Calculated properties

cubic Rb2Te (uniaxial strain ∥ [001]: -1%) was studied in PBEsol, where its polycrystalline longitudinal sound velocity equals 2.490 km/s, its aggregate shear-wave velocity VS equals 1.309 km/s and its elastic-constant Debye temperature TD equals 118.5 K.
Within PBEsol, Al4Co3Ru (Im-3m) is found to have a polycrystalline longitudinal sound velocity of 7.452 km/s, an aggregate shear-wave velocity VS of 4.415 km/s and an elastic-constant Debye temperature TD of 639.4 K.